First-principles data

Q: What does HSE12s give for Na$_{Zr}$ (12-fold site) in ordered Zr$_{0.75}$Ti$_{0.25}$Rh (P4/mmm) (substitution level 1/12)?
A: The DOS near E$_{F}$ (about ±0.4 eV) is 0.660 states/eV per atom.

Task: estimate the HSE06 result for Li$_{Mg}$ (13-fold site) in CuSc$_{4}$Mg$_{3}$ (P4/mmm) (substitution level 1/12).
Answer: DOS near E$_{F}$ (about ±0.4 eV) 0.626 states/eV per atom

Q: What does HSE06 give for AlW$_{5}$Ta$_{6}$ (Immm)?
A: The DOS near E$_{F}$ (about ±0.4 eV) is 0.581 states/eV per atom.

Q: What does HSE06 give for Va$_{F}^{0}$ (site 3 of 3) in GaPdF$_{6}$ (P$\bar{1}$) (32-atom host supercell)?
A: The DOS near E$_{F}$ (about ±0.4 eV) is 0.281 states/eV per atom.